Relaxed structures from a DFT study of a free-standing (112) film of 8 cation layers cut from tetragonal (P42/nmc) Hf0.5Zr0.5O2; indexed on a 3.6 × 3.6 × 5.2 Å cell, Hf and Zr in alternate planes, at -3% biaxial strain, bare

They can include metastable forms, forms that only their symmetry keeps from distorting, and reference structures, such as a clean host or a free molecule. Many lattices were held, and may come from another functional. Learned potentials proposed many of the starting structures, and made any amorphous part.

A film (8 Hf, 32 O and 8 Zr atoms), relaxed in r2SCAN+rVV10:
48
Lattice="4.9106 0 0 0 7.0261 0 0 0 28.5" pbc="T T F"
O 3.118 5.625 6.978
O 1.035 2.133 7.386
O 3.402 2.19 7.598
Zr 2.277 0.313 7.718
Hf 2.249 3.936 7.765
O 0.893 5.677 7.83
Hf 4.74 2.137 9.078
O 3.589 0.19 9.289
O 3.571 4.107 9.376
O 1.144 3.669 9.516
O 1.182 0.638 9.587
Zr 0.073 5.673 9.609
O 1.549 5.633 10.969
O 3.917 2.07 11.076
Hf 2.493 0.434 11.331
Zr 2.572 3.917 11.318
O 3.903 5.808 11.545
O 1.535 2.238 11.695
O 1.188 0.176 12.964
Zr 0.07 2.175 13.057
O 3.629 3.772 13.147
O 1.196 4.203 13.237
O 3.612 0.629 13.399
Hf 4.77 5.732 13.407
O 1.137 2.085 14.79
Hf 2.267 3.962 14.985
Zr 2.417 0.527 15.132
O 3.563 5.565 15.062
O 1.084 5.957 15.228
O 3.533 2.435 15.463
O 1.056 3.898 16.603
O 3.57 0.362 16.882
Zr 4.884 5.73 17.021
O 1.11 0.702 17.087
Hf 4.759 2.361 17.096
O 3.639 4.157 17.465
Hf 2.361 0.571 18.692
O 1.258 5.665 18.713
O 1.312 2.535 18.903
O 3.81 2.025 19.005
O 3.739 6.113 19.178
Zr 2.621 4.117 19.324
O 1.539 0.512 20.497
Hf 0.199 5.94 20.643
Zr 0.167 2.224 20.68
O 3.985 4.01 20.779
O 1.437 4.324 21.004
O 4.275 0.627 21.522

A film (8 Hf, 32 O and 8 Zr atoms), relaxed in r2SCAN+rVV10:
48
Lattice="4.9106 0 0 0 7.0261 0 0 0 28.6" pbc="T T F"
O 3.107 5.619 7.025
O 1.025 2.127 7.434
O 3.392 2.183 7.645
Zr 2.267 0.306 7.766
Hf 2.239 3.93 7.812
O 0.883 5.671 7.878
Hf 4.73 2.131 9.126
O 3.578 0.183 9.337
O 3.561 4.101 9.423
O 1.171 0.631 9.635
O 1.133 3.662 9.564
Zr 0.063 5.666 9.657
O 1.54 5.626 11.016
O 3.907 2.064 11.125
Hf 2.482 0.428 11.379
Zr 2.562 3.91 11.366
O 3.893 5.803 11.594
O 1.524 2.234 11.743
O 1.175 0.172 13.008
Zr 0.06 2.17 13.107
O 3.617 3.767 13.197
O 1.184 4.198 13.286
O 3.601 0.624 13.451
Hf 4.76 5.729 13.458
O 1.13 2.08 14.841
Hf 2.259 3.958 15.03
O 3.556 5.56 15.115
Zr 2.412 0.523 15.188
O 1.076 5.956 15.276
O 3.525 2.434 15.516
O 1.057 3.896 16.654
O 3.57 0.36 16.933
O 1.11 0.7 17.138
Hf 4.757 2.359 17.145
Zr 4.883 5.726 17.074
O 3.644 4.153 17.523
Hf 2.361 0.57 18.746
O 1.258 5.663 18.765
O 1.313 2.533 18.956
O 3.812 2.021 19.057
O 3.739 6.112 19.23
Zr 2.62 4.115 19.378
O 1.538 0.51 20.55
Zr 0.166 2.222 20.732
Hf 0.198 5.938 20.696
O 3.984 4.008 20.831
O 1.437 4.323 21.058
O 4.275 0.625 21.575
